Hg(UO2)2(SeO4)3 (space group P-1) | r2SCAN+rVV10 | formation energy -1.6 eV per atom
rocksaline MgMoN2 | HSE06 | magnetization M 0.0 μB per atom
Mg10(CN2)9Cl2 (space group P-3m1) | r2SCAN+rVV10 | magnetization M 0.0 μB per atom
Zn2SeS (space group I-42d) | r2SCAN | bulk modulus 71 GPa